{"formula": "rhombohedral Zr₂WTi₂C₅", "sg": "R3m, no. 160", "xc": "DFT-r2SCAN", "density of states within about 0.2 eV of the Fermi level [states/eV per atom]": 0.220}
{"formula": "trigonal Tl₂Bi₂Se₅", "sg": "P3̄m1, no. 164", "xc": "TASK", "density of states within about 0.2 eV of the Fermi level [states/eV per atom]": 0.245}
{"formula": "orthorhombic Sr₂Cr₂O₅", "sg": "Pmmm, no. 47", "case": "moments aligned ferromagnetically", "xc": "DFT (LDA)", "remark": "doubtful", "density of states within about 0.2 eV of the Fermi level [states/eV per atom]": 0.689, "spin polarisation near the Fermi level [%]": 64.38, "largest spin moment on one atom [μB]": 2.212}
{"formula": "triclinic VN₄", "sg": "P1̄, no. 2", "xc": "DFT-PBEsol", "remark": "not the ground state", "density of states within about 0.2 eV of the Fermi level [states/eV per atom]": 0.315, "spin polarisation near the Fermi level [%]": 19.32, "largest spin moment on one atom [μB]": 1.099}
{"formula": "K2FeRuO6", "sg": "R3m", "case": "-1% uniaxial strain along [0001]", "xc": "DFT-r2SCAN", "density of states within about 0.2 eV of the Fermi level [states/eV per atom]": 0.161, "spin polarisation near the Fermi level [%]": 14.77, "largest spin moment on one atom [μB]": 1.709, "energy relative to the unstrained cell [meV/atom]": 0.463, "uniaxial stress, positive in tension [GPa]": -0.737}
{"formula": "Au2CuSn4", "sg": "C2/m", "case": "+1.5% biaxial strain in the (010) plane", "xc": "DFT-r2SCAN", "density of states within about 0.2 eV of the Fermi level [states/eV per atom]": 0.331, "mean in-plane stress, positive in tension [GPa]": 1.623}
{"formula": "trigonal TiRu₂MoN₄", "sg": "P3̄m1, no. 164", "xc": "DFT-r2SCAN", "density of states within about 0.2 eV of the Fermi level [states/eV per atom]": 0.816}
{"formula": "rhombohedral YPd₄Cu₂Si", "sg": "R3̄m, no. 166", "case": "(0001) in-plane biaxial strain of -0.75%", "xc": "DFT-r2SCAN", "density of states within about 0.2 eV of the Fermi level [states/eV per atom]": 0.436, "energy relative to the unstrained cell [meV/atom]": 1.116, "mean in-plane stress, positive in tension [GPa]": -1.637}
{"formula": "monoclinic FeWS₂Se₂", "sg": "C2/m, no. 12", "case": "constrained to the SnWS₂Se₂ lattice", "xc": "DFT-HSE06", "density of states within about 0.2 eV of the Fermi level [states/eV per atom]": 0.258, "largest spin moment on one atom [μB]": 3.390}
{"formula": "IrRu8", "sg": "I4/mmm", "xc": "DFT (LDA)", "density of states within about 0.2 eV of the Fermi level [states/eV per atom]": 1.030}
{"formula": "tetragonal Ba₂TaO₄", "sg": "I4/mmm, no. 139", "case": "+1.6% [001] uniaxial strain", "xc": "r²SCAN+rVV10", "density of states within about 0.2 eV of the Fermi level [states/eV per atom]": 0.308, "energy relative to the unstrained cell [meV/atom]": 2.360, "uniaxial stress, positive in tension [GPa]": 2.636}
{"formula": "AlB2-type NbB2", "sg": "P6/mmm", "case": "+2.25% shear strain between [1-100] and [11-20]", "xc": "mBEEF", "density of states within about 0.2 eV of the Fermi level [states/eV per atom]": 0.338, "mean Fermi velocity [10⁵ m/s]": 8.381, "energy relative to the unstrained cell [meV/atom]": 3.797, "shear stress [GPa]": 5.888}
{"formula": "monoclinic Pd₂PtC₂", "sg": "C2, no. 5", "case": "constrained to the Pd₂PtB₂ lattice", "xc": "DFT-PBEsol", "density of states within about 0.2 eV of the Fermi level [states/eV per atom]": 0.416}
{"formula": "Sb3SeS", "sg": "Cmcm", "xc": "DFT (LDA)", "remark": "doubtful", "density of states within about 0.2 eV of the Fermi level [states/eV per atom]": 0.405}
{"formula": "hexagonal arsenic monosulfide", "sg": "P6₃mc, no. 186", "xc": "r²SCAN+rVV10", "remark": "doubtful", "density of states within about 0.2 eV of the Fermi level [states/eV per atom]": 0.768}
{"formula": "orthorhombic MgCd₂SnO₄", "sg": "Imm2, no. 44", "case": "pressure: 20 GPa", "xc": "BEEF-vdW", "density of states within about 0.2 eV of the Fermi level [states/eV per atom]": 0.117}
{"formula": "tetragonal CaPtGa₆", "sg": "P4/mmm, no. 123", "xc": "DFT-r2SCAN", "density of states within about 0.2 eV of the Fermi level [states/eV per atom]": 0.261}
{"formula": "tetragonal Mg₄Pt₃In", "sg": "P4/mmm, no. 123", "xc": "LDA (VWN)", "density of states within about 0.2 eV of the Fermi level [states/eV per atom]": 0.300}
{"formula": "tetragonal WNi₄Pd₂Zn", "sg": "P4̄m2, no. 115", "xc": "DFT-HSE06", "density of states within about 0.2 eV of the Fermi level [states/eV per atom]": 0.161}
{"formula": "hexagonal TaCrGe", "sg": "P6̄2m, no. 189", "xc": "DFT-PBEsol", "density of states within about 0.2 eV of the Fermi level [states/eV per atom]": 0.556}
{"formula": "hexagonal BaPbCo₂O₆", "sg": "P6̄m2, no. 187", "case": "moments aligned ferromagnetically", "xc": "DFT-r2SCAN", "density of states within about 0.2 eV of the Fermi level [states/eV per atom]": 0.404, "spin polarisation near the Fermi level [%]": -99.94, "largest spin moment on one atom [μB]": 0.773}
{"formula": "tetragonal Ba₂CoOsO₆", "sg": "I4/mmm, no. 139", "case": "constrained to the Sr₂CoOsO₆ lattice", "xc": "DFT-r2SCAN", "density of states within about 0.2 eV of the Fermi level [states/eV per atom]": 0.626, "spin polarisation near the Fermi level [%]": 42.83, "largest spin moment on one atom [μB]": 2.663}
{"formula": "Y3C2", "sg": "R-3m", "case": "+1.6% biaxial strain in the (11-20) plane, other dimensions held", "xc": "DFT-PBEsol", "density of states within about 0.2 eV of the Fermi level [states/eV per atom]": 0.365, "energy relative to the unstrained cell [meV/atom]": 4.181, "mean in-plane stress, positive in tension [GPa]": 1.988}
{"formula": "NbAg3", "sg": "P4/nmm", "case": "-1.5% uniaxial strain along [001]", "xc": "r²SCAN-L", "density of states within about 0.2 eV of the Fermi level [states/eV per atom]": 0.454}